DFT results

Sc2SiTe [R-3m] by r2SCAN+rVV10 -> ρ 4.45 g/cm3, E_compound − E_competing phases 48 meV per atom, E_coh 5.02 eV per atom, total DOS at the Fermi energy 0.15 per eV per atom
Nb₅S₂ [I4/mmm, No. 139] by r2SCAN+D4 -> total magnetic moment per atom 0.00 μ_B/atom
MgMo₂O₄ [I-4m2, No. 119] by r2SCAN -> total magnetic moment per atom 0.00 μ_B/atom
TlPbCuAs₂S₅ [P-1, No. 2] by HSE06 -> calculated direct gap E_g^dir 2.29 eV, calculated E_g (with SOC) 2.00 eV
Sc₄ZrNi₂Bi [I4/mcm, No. 140] by r2SCAN (remark: the magnetic order is undecided) -> maximum local moment m_max 0.03 Bohr magnetons, volume magnetization μ_0M 0.02 T, magnitude of the spin polarization at the Fermi level 20 %
3R-Nb₂CS₂ by r2SCAN+rVV10 -> compression modulus 75 GPa
Zn₃Al₂Se₆ [C2, No. 5] by a calculation of effective masses (r2SCAN on HSE06's structure, without spin-orbit coupling) -> absolute CBM offset between spin channels 0.00 eV, energy separation to the next conduction band at the CBM 0.88 eV, minimum energy spacing between the highest and second-highest valence bands near the band edge 0.01 eV, lowest hole effective mass in any crystal direction 1.13 m_e, m_h* along the heaviest direction 4.33 m_e, magnitude of the exchange splitting of the valence band edge 0.00 eV
Hf₂MoPd [P4/mmm, No. 123] by r2SCAN -> shear modulus 61 GPa, modulus of elasticity in tension 163 GPa
Zr₂Se [P6₃/mmc, No. 194] by r2SCAN -> formation energy from the elements -1.02 eV per atom
(10-1)-oriented Ta₈Nb₃W₂ surface [P-1, No. 2] by r2SCAN -> surface energy 2.91 J/m2
zinc-blende indium(III) nitride by r2SCANh -> formation energy from the elements -0.08 eV per atom; vs lab value: InN (wurtzite, P63mc): formation enthalpy -19.3 kJ/mol, or -0.1 eV/atom
GeNb₂O₆ [C2/c, No. 15], Ti_Nb by the study of a defect (r2SCAN, along one configuration coordinate) -> defect luminescence FWHM at 300 K 0.58 eV, HR factor of the defect 11.3
fcc Fe [Fm-3m], (311) surface by r2SCAN -> vacuum work function 4.24 eV; vs lab value: Fe (γ, Fm-3m): work function 4.68 eV (flagged relatively uncertain, photoemission)
ScNb4C4 [C2/m] by r2SCAN -> volume per atom 12.5 Å³/atom
ErAlO₃ (erbium aluminate) [Pnma, No. 62] by r2SCAN -> compression modulus 219 GPa
(0001)-oriented Bi₂Sn₅S₈ surface [P-3m1, No. 164] by r2SCAN+rVV10 -> ionization potential 5.28 eV